Computed values

| compound | space group | case | theory | remark | result |
|---|---|---|---|---|---|
| Hf3C2 | P4/mbm | on the lattice of Hf3B2 | hybrid DFT (HSE06) | - | density of states within about 0.2 eV of the Fermi energy 0.566 states/eV per atom |
| HfRu2Cu | P4/mmm | - | LAK | - | density of states within about 0.2 eV of the Fermi energy 1.026 states/eV per atom; mean magnitude of the group velocity on the Fermi surface 3.707 10⁵ m/s |
| CdPd$_{7}$ | Fm$\bar{3}$m | -1.2% biaxial strain in the (110) plane | DFT (PBEsol) | - | density of states within about 0.2 eV of the Fermi energy 1.415 states/eV per atom; E$_{strain}$ 3.445 meV per atom; ⟨σ$_{∥}$⟩ (tension positive) -3.088 GPa |
| Rh$_{2}$RuHf$_{3}$ | P4/mmm | - | DFT (r2SCAN) | - | density of states within about 0.2 eV of the Fermi energy 0.688 states/eV per atom |
| GaHgMn$_{4}$C$_{2}$ | P$\bar{6}$m2 | - | BEEF-vdW | - | density of states within about 0.2 eV of the Fermi energy 0.503 states/eV per atom; spin polarization P close to the Fermi level -14.26 %; maximum atom-resolved spin moment 2.382 μ_B |
| VNbHfTe$_{6}$ | P3m1 | - | optB88-vdW | - | density of states within about 0.2 eV of the Fermi energy 0.657 states/eV per atom; spin polarization P close to the Fermi level 35.44 %; maximum atom-resolved spin moment 1.589 μ_B |
| TiMoCo3Pt3 | P-4m2 | - | vdW-DF2 | - | density of states within about 0.2 eV of the Fermi energy 0.908 states/eV per atom; spin polarization P close to the Fermi level -41.24 %; maximum atom-resolved spin moment 1.340 μ_B |
| Al$_{2}$MnB$_{2}$ | P4/mbm | - | DFT (r2SCAN) | - | density of states within about 0.2 eV of the Fermi energy 0.375 states/eV per atom; spin polarization P close to the Fermi level -61.55 %; G$_{H}$ 89.88 GPa; VRH Young's modulus 229.8 GPa; elastic modulus C$_{11}$ 405.3 GPa; elastic modulus C$_{12}$ 82.31 GPa |
| AsTe$_{2}$ | P$\bar{3}$m1 | - | AM05 | doubtful: the k-mesh, or the interpolation on it, may be too coarse | density of states within about 0.2 eV of the Fermi energy 0.663 states/eV per atom; mean magnitude of the group velocity on the Fermi surface 9.380 10⁵ m/s |
| SrFeSn2Ge | I4mm | - | DFT (r2SCAN) | - | density of states within about 0.2 eV of the Fermi energy 0.563 states/eV per atom; spin polarization P close to the Fermi level -43.91 %; G$_{H}$ 23.69 GPa; VRH Young's modulus 62.10 GPa; elastic modulus C$_{11}$ 88.83 GPa; elastic modulus C$_{12}$ 37.77 GPa |
| BiIrPb$_{2}$O$_{6}$ | R$\bar{3}$ | - | DFT (PBEsol) | - | density of states within about 0.2 eV of the Fermi energy 0.512 states/eV per atom; G$_{H}$ 42.93 GPa; VRH Young's modulus 114.8 GPa; Voigt-Reuss-Hill Poisson ratio ν$_{VRH}$ 0.337; polycrystalline longitudinal sound velocity 4.066 km/s; polycrystalline shear wave velocity 2.015 km/s |
| CdNi$_{3}$ | I4/mmm | - | DFT (r2SCAN) | - | density of states within about 0.2 eV of the Fermi energy 1.004 states/eV per atom; mean magnitude of the group velocity on the Fermi surface 2.437 10⁵ m/s; spin polarization P close to the Fermi level -68.93 %; G$_{H}$ 52.86 GPa; VRH Young's modulus 143.2 GPa; elastic modulus C$_{11}$ 198.9 GPa |
| Zr$_{2}$WVC$_{4}$ | R$\bar{3}$m | - | LDA (VWN) | - | density of states within about 0.2 eV of the Fermi energy 0.395 states/eV per atom |
| Ga$_{4}$CoIrSc$_{2}$ | Amm2 | -2% biaxial strain in the (001) plane | DFT (PBEsol) | - | density of states within about 0.2 eV of the Fermi energy 0.717 states/eV per atom; E$_{strain}$ 9.184 meV per atom; ⟨σ$_{∥}$⟩ (tension positive) -4.490 GPa |
| Ni$_{2}$SrSb$_{2}$ | I4/mmm | - | HSE12 | - | density of states within about 0.2 eV of the Fermi energy 0.300 states/eV per atom |
| MoSrPO$_{2}$ | P4/mmm | - | MS-B86bl | - | density of states within about 0.2 eV of the Fermi energy 0.318 states/eV per atom |
| AlCuCo | I4mm | -0.75% uniaxial strain along [100] | WC | - | density of states within about 0.2 eV of the Fermi energy 0.491 states/eV per atom; mean magnitude of the group velocity on the Fermi surface 3.842 10⁵ m/s |
| RhRuTi$_{6}$ | I4/mmm | on the lattice of Zr6RuRh | DFT (PBEsol) | - | density of states within about 0.2 eV of the Fermi energy 1.614 states/eV per atom; G$_{H}$ 29.62 GPa; VRH Young's modulus 73.23 GPa; elastic modulus C$_{11}$ 94.28 GPa; elastic modulus C$_{12}$ 37.39 GPa; elastic modulus C$_{13}$ 22.94 GPa |
| CuGeF$_{6}$ | R$\bar{3}$ | on the lattice of CuSiF6 | WC | - | density of states within about 0.2 eV of the Fermi energy 0.628 states/eV per atom; spin polarization P close to the Fermi level -100 %; maximum atom-resolved spin moment 0.736 μ_B |
| Al$_{4}$RhRu$_{2}$ | R$\bar{3}$m | - | hybrid DFT (HSE06) | - | density of states within about 0.2 eV of the Fermi energy 0.240 states/eV per atom |
| InPdZrLi | P4/nmm | on the lattice of LiZrNiIn | DFT (LDA) | - | density of states within about 0.2 eV of the Fermi energy 0.519 states/eV per atom |
| NiCuAl2 | P4/mmm | +2% biaxial strain in the (001) plane, other dimensions held | LAK | - | density of states within about 0.2 eV of the Fermi energy 0.239 states/eV per atom; mean magnitude of the group velocity on the Fermi surface 9.096 10⁵ m/s |
| Ag$_{2}$AuPt | R$\bar{3}$m | - | DFT (PBEsol) | - | density of states within about 0.2 eV of the Fermi energy 0.339 states/eV per atom; mean magnitude of the group velocity on the Fermi surface 9.541 10⁵ m/s |
| Ni3Ag | Pm-3m | - | SCAN | doubtful | density of states within about 0.2 eV of the Fermi energy 1.020 states/eV per atom; mean magnitude of the group velocity on the Fermi surface 3.165 10⁵ m/s |